First-principles data

| Crystal | Space group | Case | Functional | Result |
|---|---|---|---|---|
| InGaPSb | P3m1 | Si substituting for P, under +2% of biaxial strain in the (0001) plane (on the ordered crystal's own axes), 1 in 9 | PBE | density of states N(E) averaged over approximately EF ± 0.4 eV 0.167 states/eV per atom |
| Cu2AlInSn2O8 | C2/m | - | PBEsol | density of states N(E) averaged over approximately EF ± 0.4 eV 0.228 states/eV per atom; spin polarisation in the vicinity of the Fermi level -34.32 %; largest local magnetic moment (spin contribution) 0.205 μB; mixing enthalpy with respect to Imma CuInSnO₄ and Imma CuAlSnO₄ 7.012 meV/atom |